First-principles data

(101) face of α-cristobalite SiO₂ bearing 2.4 –OSi(CH3)3 and 2.4 –OH groups per square nanometer, band of the symmetric C-H stretch of CH3 bonded to Si (the higher in wavenumber of 2 such; 2 modes per cell) at the reacting site after the step O-H* + HfCl4 → O-HfCl3* + HCl, 1.6 nm² surface cell | r2SCAN+rVV10 (remark: such values missed their lab check in r2SCAN+rVV10; one of several forms of this termination; the product may have lower forms) | intensity-weighted centroid of the harmonic frequencies: 3017 cm^-1 | anharmonic wavenumber ν̃_anh (Morse approximation): 2891 cm^-1 | harmonic band position after H → D exchange: 2169 cm^-1